First-principles data

ZnAg2Au [P4/mmm, tetragonal] by DFT-HSE06 → Debye temperature from elastic constants 213.5 K
MgHgS2 [I-42d] by DFT-PBEsol → Debye temperature from elastic constants 212.6 K
NbHf2ScO8 [I-4, tetragonal] by DFT-PBEsol → Debye temperature from elastic constants 355.8 K
AuRb2Cs2I3 [Cmmm, orthorhombic] by PET-MAD-S 1.6+D3(BJ) (machine-learned potential) → Debye temperature from elastic constants 103.1 K
Li2KSb [R-3m, rhombohedral] by DFT-PBEsol → Debye temperature from elastic constants 253.6 K
InCuMg [F-43m, cubic] by DFT-PBEsol → Debye temperature from elastic constants 268.5 K
Zn3PbTeS3 [Pm, monoclinic] by DFT-PBEsol → Debye temperature from elastic constants 206.7 K
BSi2As [I-42d, tetragonal] by DFT-r2SCAN → Debye temperature from elastic constants 665.2 K
In3PSb2 [P3m1, trigonal] by DFT-PBEsol → Debye temperature from elastic constants 212.5 K
HgK2BrCl3 [Cm, monoclinic] by PET-OMat-S+D3(BJ) (machine-learned potential) → Debye temperature from elastic constants 139.7 K
Co2FeCu7 [Pm] by EAM (force field) → Debye temperature from elastic constants 350.3 K
TiCs2Br5I [I4mm, tetragonal] by DFT-PBEsol → Debye temperature from elastic constants 117.6 K
Rh2NiGe [P4/mmm] by DFT-PBEsol → Debye temperature from elastic constants 395.5 K
ZrMg3 [P4/mmm, tetragonal] by DFT-PBEsol → Debye temperature from elastic constants 380.7 K
LuFrSe2 [R-3m, rhombohedral] by DFT-PBEsol → Debye temperature from elastic constants 191.0 K
ordered AlP0.6Sb0.4 [Imm2, orthorhombic] by PET-OMAD-S (machine-learned potential) → Debye temperature from elastic constants 368.5 K